Relaxed structures from a DFT study of interstitial Ni at the Ga core of the Frank partial of vacancy type in GaAs (F-43m)

They can include metastable forms and reference structures, such as a clean host or a free molecule. Learned potentials proposed many of the starting structures, and made any amorphous part.

The defect in the dipole's cell (As308Ga308Ni, charge +1, net moment 0.9 μB), relaxed in r2SCAN:
617
Lattice="21.3215 -21.2769 -1.8854 20.0624 21.2769 1.9412 0 0 16.0337" pbc="T T T"
Ga 29.641 -1.722 -0.06
As 23.97 -11.872 0.05
Ga 26.288 -11.038 0.028
As 26.293 -8.578 0.034
Ga 28.54 -7.613 0.007
As 33.077 -7.463 0.032
Ga 7.865 -6.638 0.043
As 28.525 -5.199 0.019
Ga 24.008 -4.537 0.042
As 7.915 -4.17 0.032
Ga 30.596 -3.918 0.005
Ga 10.278 -3.617 -0.031
Ga 3.355 -2.954 0.03
As 24.071 -2.104 0.025
Ga 26.332 -1.228 0.006
As 3.497 -0.47 0.042
As 37.717 -0.356 0.049
As 19.107 -18.341 0.091
Ga 21.494 -17.578 0.094
As 21.583 -15.115 0.073
Ga 23.94 -14.336 0.06
Ga 16.948 -14.1 0.078
As 17.001 -11.635 0.071
Ga 19.348 -10.949 0.066
Ga 12.43 -10.403 0.078
As 19.379 -8.499 0.064
As 12.445 -7.948 0.09
Ga 21.701 -7.754 0.053
Ga 14.815 -7.391 0.06
Ga 35.28 -6.267 0.05
As 21.709 -5.31 0.054
As 14.847 -4.959 0.062
Ga 17.193 -4.328 0.068
As 35.289 -3.74 0.05
Ga 37.647 -2.852 0.055
As 17.243 -1.909 0.089
Ga 19.556 -1.171 0.066
Ga 12.702 -0.595 0.095
Ga 14.954 2.117 0.218
As 12.6 1.736 0.87
Ga 9.471 7.566 1.786
As 7.358 6.184 1.938
As 14.093 7.654 1.922
As 9.533 10.025 1.875
As 16.309 11.025 1.949
Ga 11.687 11.323 1.912
Ga 27.458 -14.29 2.034
As 27.473 -11.787 2.039
Ga 29.686 -10.627 2.014
As 29.762 -8.162 2.03
Ga 25.155 -7.752 2.039
Ga 31.895 -6.797 2.04
As 25.168 -5.295 2.042
Ga 27.439 -4.367 2.023
As 31.892 -4.28 2.039
As 4.506 -3.833 2.032
Ga 6.895 -3.165 2.034
Ga 34.06 -2.951 2.047
As 27.595 -1.902 2.029
Ga 22.985 -1.245 2.047
As 7.172 -0.652 2.023
Ni 29.5 -0.605 2.036
As 34.087 -0.317 2.041
Ga 4.813 0.319 2.021
Ga 31.93 1 2.03
As 22.982 1.181 2.044
Ga 25.29 1.953 2.03
As 4.968 2.82 2.01
As 32.156 3.487 2.022
Ga 7.374 3.607 2.017
Ga 34.544 4.036 2.024
As 25.295 4.361 2.021
As 18.536 4.524 2.043
Ga 27.637 4.935 2.019
Ga 20.824 5.306 2.025
As 34.652 6.521 2.014
As 27.721 7.366 2.004
As 20.844 7.744 1.992
Ga 30.101 7.866 2.008
Ga 23.158 8.484 1.995
Ga 16.338 8.584 1.962
As 30.123 10.323 1.999
As 23.187 10.926 1.981
Ga 25.526 11.608 1.988
Ga 18.614 11.867 1.963
As 25.563 14.055 1.977
As 18.639 14.323 1.954
Ga 20.979 15.106 1.965
As 21.047 17.566 1.958
As 22.68 -18.405 2.103
Ga 17.941 -17.489 2.094
As 25.117 -15.146 2.067
As 18.064 -15.01 2.081
Ga 20.426 -14.275 2.078
As 20.482 -11.811 2.068
As 13.546 -11.336 2.072
Ga 22.818 -11.041 2.056
Ga 15.899 -10.717 2.075
As 22.846 -8.581 2.054
As 15.922 -8.266 2.075
As 8.959 -7.565 2.055
Ga 18.27 -7.624 2.068
Ga 11.309 -6.962 2.064
As 18.294 -5.187 2.073
As 11.325 -4.479 2.07
Ga 20.608 -4.454 2.06
Ga 13.734 -4.115 2.067
As 20.68 -2.018 2.062
As 13.705 -1.72 2.076
Ga 16.082 -1.075 2.082
Ga 38.956 0.456 2.052
As 16.255 1.317 2.094
Ga 18.521 2.095 2.062
Ga 13.992 5.26 2.126
As 11.568 4.744 2.535
As 12.744 1.498 3.386
As 10.849 6.881 3.662
Ga 12.898 8.274 3.905
As 12.895 10.708 3.923
As 15.152 14.247 3.943
As 17.507 17.598 3.948
As 19.972 20.877 3.949
Ga 26.275 -11.037 4.043
As 26.284 -8.575 4.045
As 12.448 -7.936 4.046
Ga 28.516 -7.578 4.023
As 33.082 -7.476 4.041
As 28.512 -5.174 4.038
Ga 24.012 -4.538 4.047
As 35.289 -3.741 4.049
Ga 3.355 -2.957 4.028
As 3.502 -0.474 4
Ga 1.164 0.398 3.996
As 30.527 0.546 4.025
Ga 35.372 0.518 4.037
Ga 21.856 2.021 4.05
Ga 15.039 2.112 4.028
As 8.553 2.613 4.045
As 35.619 3.049 4.032
Ga 3.749 3.653 3.996
As 28.727 4.122 4.04
As 21.912 4.455 4.037
Ga 31.115 4.481 4.037
Ga 24.218 5.196 4.042
Ga 17.431 5.348 4.045
As 31.208 6.939 4.018
Ga 33.574 7.481 4.021
As 24.27 7.625 4
As 17.439 7.78 3.986
Ga 26.609 8.281 3.987
Ga 19.735 8.588 3.997
As 26.641 10.714 3.986
As 19.749 11.036 3.975
Ga 29.016 11.253 4
Ga 15.134 11.77 3.952
Ga 22.075 11.8 3.982
As 22.121 14.256 3.972
Ga 24.474 14.971 3.983
Ga 17.47 15.129 3.956
Ga 19.876 18.401 3.957
As 19.108 -18.342 4.103
Ga 21.495 -17.581 4.107
As 21.581 -15.118 4.085
Ga 23.937 -14.34 4.074
Ga 16.945 -14.106 4.083
As 23.962 -11.875 4.063
As 17.001 -11.641 4.076
Ga 19.348 -10.951 4.073
Ga 12.437 -10.391 4.061
As 19.38 -8.501 4.07
Ga 21.703 -7.756 4.059
Ga 14.814 -7.37 4.085
Ga 7.858 -6.634 4.059
Ga 35.281 -6.269 4.057
As 21.713 -5.312 4.06
As 14.838 -4.933 4.095
Ga 17.19 -4.325 4.078
As 7.9 -4.162 4.063
Ga 30.596 -3.916 4.069
Ga 37.646 -2.851 4.063
As 24.073 -2.106 4.066
As 17.243 -1.906 4.069
Ga 29.641 -1.719 4.131
Ga 19.556 -1.165 4.058
Ga 26.335 -1.235 4.059
Ga 12.707 -0.787 4.135
As 37.716 -0.354 4.054
Ga 8.246 0.112 4.147
As 26.376 1.148 4.053
As 19.558 1.265 4.092
As 15.169 4.506 4.087
Ga 10.268 -3.641 4.176
Ga 11.025 3.091 4.249
As 10.351 -1.222 4.815
Ga 28.58 1.838 4.805
Ga 9.557 7.322 5.785
As 9.598 9.872 5.831
As 7.346 6.146 5.9
As 13.995 7.524 5.939
Ga 11.687 11.301 5.924
Ga 27.492 -14.312 6.047
As 27.487 -11.804 6.035
Ga 29.715 -10.673 5.955
As 29.772 -8.194 6.002
Ga 31.901 -6.819 6.047
Ga 27.41 -4.378 6.045
As 4.47 -3.848 6.041
As 27.753 -1.949 6.033
As 34.135 -0.345 6.044
Ga 4.665 0.34 6.03
Ga 25.213 1.923 6.042
As 4.951 2.822 5.999
As 32.154 3.418 6.029
Ga 7.374 3.599 6.017
Ga 34.531 4.024 6.035
As 25.337 4.35 6.031
Ga 27.667 5.067 6.025
Ga 20.806 5.295 6.042
As 34.649 6.511 6.027
As 27.708 7.464 6.012
As 20.856 7.737 5.998
Ga 30.105 7.887 6.016
Ga 16.251 8.516 5.98
Ga 23.167 8.485 6.002
As 30.131 10.339 6.008
As 23.188 10.926 5.989
As 16.284 10.979 5.962
Ga 25.532 11.589 5.996
Ga 18.593 11.845 5.974
As 25.562 14.041 5.99
As 18.629 14.307 5.963
Ga 20.971 15.098 5.972
As 21.045 17.56 5.962
As 22.691 -18.405 6.115
Ga 17.937 -17.489 6.103
As 25.135 -15.148 6.075
As 18.059 -15.009 6.091
Ga 20.42 -14.276 6.086
As 20.477 -11.813 6.078
As 13.536 -11.315 6.078
Ga 22.812 -11.042 6.067
Ga 15.898 -10.73 6.08
As 22.841 -8.584 6.064
As 15.924 -8.285 6.077
Ga 25.149 -7.76 6.05
As 8.973 -7.571 6.061
Ga 18.269 -7.628 6.076
Ga 11.358 -7.091 6.078
As 25.152 -5.309 6.051
As 18.291 -5.194 6.078
As 11.41 -4.663 6.084
Ga 20.605 -4.46 6.065
As 31.921 -4.305 6.067
Ga 13.746 -4.01 6.102
Ga 6.837 -3.166 6.064
Ga 34.087 -2.966 6.058
As 20.649 -2.025 6.075
As 13.854 -1.566 6.143
Ga 22.955 -1.254 6.064
Ga 16.203 -1.032 6.089
As 6.923 -0.636 6.084
Ga 38.964 0.454 6.061
Ga 31.963 0.882 6.056
As 22.936 1.173 6.055
As 16.053 1.37 6.135
Ga 18.385 2.111 6.08
As 18.506 4.536 6.07
Ga 13.895 5.074 6.072
As 12.105 3.432 6.382
As 10.381 -1.187 7.342
Ga 28.611 1.833 7.278
As 10.704 6.859 7.842
Ga 12.829 8.196 7.935
As 12.877 10.66 7.935
Ga 26.287 -11.042 8.044
As 26.29 -8.584 8.049
Ga 28.538 -7.621 8.022
As 28.513 -5.211 8.036
As 7.915 -4.169 8.048
Ga 30.562 -3.895 8.047
Ga 10.279 -3.616 7.985
Ga 3.355 -2.954 8.047
Ga 26.371 -1.219 8.04
Ga 8.333 0.207 7.963
Ga 1.162 0.4 8.036
As 30.528 0.492 8.032
As 26.397 1.16 8.033
As 8.584 2.821 8.045
As 35.617 3.045 8.04
Ga 3.769 3.653 8.005
As 28.734 4.128 8.012
As 21.919 4.455 8.041
Ga 31.123 4.482 8.021
Ga 24.221 5.199 8.016
As 31.21 6.941 8.018
Ga 33.571 7.496 8.025
As 24.267 7.628 8.013
As 17.447 7.78 7.981
Ga 26.608 8.278 8.033
Ga 19.74 8.586 7.991
As 26.638 10.71 8.012
As 19.75 11.033 7.98
Ga 29.01 11.25 8.01
Ga 15.113 11.755 7.957
Ga 22.074 11.796 7.989
As 15.146 14.241 7.952
As 22.112 14.249 7.98
Ga 24.461 14.961 7.987
Ga 17.467 15.128 7.963
As 17.508 17.599 7.956
Ga 19.882 18.404 7.965
As 19.996 20.881 7.957
As 19.106 -18.342 8.108
Ga 21.493 -17.579 8.11
As 21.582 -15.116 8.089
Ga 23.939 -14.338 8.076
Ga 16.946 -14.101 8.094
As 23.968 -11.875 8.067
As 17.001 -11.636 8.088
Ga 19.347 -10.949 8.082
Ga 12.43 -10.402 8.095
As 19.38 -8.499 8.08
As 12.446 -7.947 8.107
Ga 21.702 -7.754 8.069
As 33.082 -7.471 8.057
Ga 14.815 -7.39 8.077
Ga 7.865 -6.638 8.06
Ga 35.282 -6.266 8.069
As 21.71 -5.309 8.07
As 14.847 -4.959 8.078
Ga 24.011 -4.543 8.057
Ga 17.194 -4.328 8.085
As 35.291 -3.739 8.072
Ga 37.647 -2.851 8.074
As 24.106 -2.109 8.054
As 17.241 -1.909 8.11
Ga 29.536 -1.709 8.051
Ga 19.554 -1.17 8.09
Ga 12.7 -0.593 8.112
As 3.497 -0.47 8.059
As 37.711 -0.355 8.065
Ga 35.362 0.515 8.064
As 19.562 1.26 8.055
Ga 21.858 2.021 8.057
As 15.11 4.521 8.116
Ga 17.385 5.351 8.078
Ga 14.951 2.117 8.234
Ga 10.726 4.35 8.159
As 12.597 1.738 8.89
Ga 9.471 7.564 9.802
As 14.094 7.652 9.938
As 9.532 10.023 9.891
Ga 11.688 11.316 9.933
Ga 29.686 -10.629 10.03
As 29.761 -8.165 10.046
Ga 27.411 -4.395 10.041
As 4.506 -3.833 10.049
As 27.733 -1.963 10.046
As 7.173 -0.652 10.04
Ga 4.813 0.319 10.037
Ga 31.873 0.992 10.047
Ga 25.291 1.958 10.046
As 4.968 2.82 10.027
As 32.155 3.474 10.039
Ga 7.374 3.607 10.034
Ga 34.541 4.032 10.041
As 25.299 4.365 10.038
Ga 27.644 4.931 10.036
Ga 20.821 5.309 10.041
As 7.358 6.183 9.954
As 34.651 6.518 10.03
As 27.723 7.364 10.021
As 20.843 7.747 10.009
Ga 30.103 7.866 10.024
Ga 23.157 8.487 10.012
Ga 16.338 8.583 9.979
As 30.124 10.323 10.016
As 23.186 10.929 9.998
As 16.31 11.025 9.965
Ga 25.526 11.609 10.004
Ga 18.615 11.867 9.98
As 25.563 14.055 9.994
As 18.64 14.323 9.971
Ga 20.98 15.106 9.982
As 21.048 17.566 9.975
As 22.68 -18.406 10.119
Ga 17.939 -17.49 10.111
As 25.117 -15.147 10.083
As 18.062 -15.011 10.098
Ga 20.424 -14.278 10.095
Ga 27.458 -14.291 10.051
As 20.479 -11.814 10.085
As 27.473 -11.789 10.056
As 13.546 -11.335 10.088
Ga 22.815 -11.046 10.073
Ga 15.9 -10.716 10.091
As 22.841 -8.588 10.071
As 15.923 -8.266 10.092
Ga 25.15 -7.769 10.056
As 8.959 -7.565 10.072
Ga 18.271 -7.623 10.085
Ga 11.309 -6.962 10.081
Ga 31.893 -6.796 10.056
As 25.151 -5.318 10.059
As 18.296 -5.186 10.089
As 11.324 -4.479 10.087
Ga 20.611 -4.453 10.077
As 31.89 -4.277 10.056
Ga 13.734 -4.115 10.084
Ga 6.895 -3.165 10.051
Ga 34.059 -2.938 10.064
As 20.691 -2.017 10.079
As 13.702 -1.72 10.092
Ga 23.001 -1.246 10.064
Ga 16.077 -1.074 10.099
As 34.065 -0.308 10.058
Ga 38.952 0.456 10.068
As 22.985 1.182 10.06
As 16.252 1.317 10.11
Ga 18.518 2.097 10.079
As 18.534 4.526 10.06
Ga 13.992 5.258 10.142
As 11.568 4.742 10.551
As 12.743 1.498 11.404
As 10.849 6.879 11.678
Ga 12.899 8.268 11.922
As 12.9 10.701 11.94
Ga 28.514 -7.588 12.042
Ga 3.356 -2.957 12.045
Ga 29.535 -1.707 12.045
As 3.502 -0.474 12.017
Ga 1.164 0.398 12.012
Ga 15.038 2.113 12.046
As 35.617 3.048 12.05
Ga 3.749 3.652 12.012
As 31.21 6.939 12.035
Ga 33.575 7.482 12.037
As 24.269 7.629 12.016
As 17.438 7.781 12.003
Ga 26.61 8.281 12.002
Ga 19.734 8.589 12.014
As 26.641 10.714 12.002
As 19.749 11.037 11.992
Ga 29.016 11.253 12.017
Ga 15.136 11.769 11.969
Ga 22.075 11.801 12
As 15.155 14.246 11.96
As 22.121 14.256 11.989
Ga 24.474 14.972 12
Ga 17.472 15.13 11.973
As 17.51 17.599 11.965
Ga 19.877 18.401 11.974
As 19.969 20.878 11.965
As 19.107 -18.343 12.119
Ga 21.495 -17.582 12.124
As 21.58 -15.119 12.102
Ga 23.936 -14.342 12.091
Ga 16.945 -14.106 12.1
As 23.961 -11.877 12.08
As 17.001 -11.641 12.093
Ga 19.348 -10.95 12.09
Ga 26.274 -11.041 12.061
Ga 12.437 -10.391 12.077
As 26.282 -8.581 12.064
As 19.381 -8.5 12.088
As 12.448 -7.936 12.062
Ga 21.704 -7.756 12.077
As 33.087 -7.483 12.05
Ga 14.814 -7.37 12.102
Ga 7.858 -6.634 12.076
Ga 35.283 -6.268 12.072
As 21.713 -5.31 12.079
As 28.5 -5.189 12.055
As 14.838 -4.933 12.111
Ga 24.015 -4.545 12.066
Ga 17.19 -4.325 12.094
As 7.9 -4.162 12.08
Ga 30.561 -3.892 12.061
As 35.291 -3.739 12.06
Ga 37.647 -2.85 12.077
As 24.107 -2.111 12.071
As 17.241 -1.906 12.082
Ga 19.553 -1.164 12.068
Ga 26.373 -1.224 12.062
As 37.71 -0.353 12.071
As 30.53 0.492 12.063
Ga 35.361 0.517 12.052
As 26.396 1.155 12.058
As 19.557 1.266 12.106
Ga 21.854 2.024 12.063
As 8.552 2.613 12.062
As 28.735 4.122 12.059
As 15.169 4.506 12.104
As 21.911 4.457 12.051
Ga 31.123 4.481 12.052
Ga 24.217 5.2 12.055
Ga 17.43 5.348 12.062
Ga 10.268 -3.642 12.193
Ga 12.705 -0.788 12.152
Ga 8.246 0.112 12.164
Ga 11.025 3.09 12.268
As 10.351 -1.223 12.833
Ga 28.61 1.832 12.81
Ga 9.556 7.321 13.802
As 9.597 9.87 13.848
As 7.346 6.146 13.917
Ga 11.688 11.295 13.937
Ga 29.714 -10.673 13.973
As 29.772 -8.194 14.02
Ga 31.901 -6.818 14.046
As 31.921 -4.304 14.041
Ga 4.665 0.339 14.047
Ga 31.962 0.881 14.042
Ga 25.213 1.923 14.048
As 4.951 2.821 14.016
As 32.154 3.418 14.049
Ga 7.374 3.599 14.034
As 25.337 4.35 14.04
Ga 27.667 5.068 14.04
As 34.649 6.511 14.044
As 13.996 7.522 13.957
As 27.708 7.464 14.027
As 20.856 7.737 14.014
Ga 30.105 7.887 14.032
Ga 16.251 8.516 13.998
Ga 23.167 8.485 14.019
As 30.131 10.339 14.024
As 23.188 10.925 14.006
As 16.285 10.979 13.979
Ga 25.532 11.589 14.012
Ga 18.594 11.845 13.992
As 25.562 14.041 14.006
As 18.63 14.307 13.981
Ga 20.972 15.098 13.989
As 21.046 17.56 13.979
As 22.691 -18.405 14.131
Ga 17.938 -17.488 14.12
As 25.135 -15.148 14.092
As 18.06 -15.009 14.108
Ga 20.42 -14.276 14.103
Ga 27.492 -14.312 14.064
As 20.477 -11.812 14.095
As 27.487 -11.804 14.053
As 13.536 -11.315 14.095
Ga 22.812 -11.042 14.084
Ga 15.898 -10.73 14.097
As 22.841 -8.584 14.082
As 15.923 -8.285 14.094
Ga 25.149 -7.761 14.069
As 8.973 -7.572 14.078
Ga 18.269 -7.629 14.093
Ga 11.358 -7.091 14.094
As 25.152 -5.309 14.074
As 18.291 -5.194 14.095
As 11.41 -4.664 14.101
Ga 20.605 -4.46 14.083
Ga 27.41 -4.378 14.061
Ga 13.746 -4.011 14.118
As 4.47 -3.848 14.058
Ga 6.836 -3.166 14.081
Ga 34.087 -2.966 14.067
As 20.648 -2.025 14.078
As 27.753 -1.95 14.072
Ga 22.955 -1.254 14.062
Ga 16.204 -1.032 14.104
As 6.923 -0.636 14.101
As 34.135 -0.346 14.072
Ga 38.963 0.454 14.075
As 22.936 1.173 14.062
Ga 18.386 2.111 14.096
Ga 34.53 4.024 14.053
As 18.507 4.536 14.086
Ga 13.896 5.073 14.091
Ga 20.807 5.296 14.057
As 13.855 -1.567 14.159
As 16.054 1.37 14.151
As 12.105 3.433 14.401
Ga 28.58 1.839 15.283
As 10.381 -1.187 15.36
As 10.704 6.86 15.859
Ga 8.332 0.207 15.98
As 26.376 1.154 16.039
Ga 3.769 3.653 16.022
As 28.726 4.128 16.03
Ga 31.116 4.482 16.036
Ga 24.223 5.195 16.03
As 31.208 6.94 16.035
Ga 33.57 7.495 16.041
As 24.267 7.624 16.029
As 17.448 7.78 15.998
Ga 12.829 8.197 15.953
Ga 26.607 8.278 16.048
Ga 19.741 8.586 16.008
As 12.876 10.66 15.951
As 26.637 10.71 16.028
As 19.75 11.032 15.997
Ga 29.01 11.25 16.027
Ga 15.113 11.755 15.973
Ga 22.074 11.795 16.006
As 15.146 14.241 15.968
As 22.112 14.249 15.997
Ga 24.461 14.96 16.004
Ga 17.467 15.128 15.98
As 17.508 17.6 15.972
Ga 19.882 18.404 15.981
As 19.996 20.881 15.973
Ga 1.162 0.4 16.052
As 30.523 0.544 16.071
Ga 35.372 0.516 16.079
As 19.564 1.26 16.069
Ga 21.861 2.019 16.07
As 8.584 2.821 16.062
As 35.618 3.046 16.057
As 15.111 4.521 16.134
As 21.92 4.452 16.056
Ga 17.387 5.35 16.095
Ga 10.726 4.353 16.177
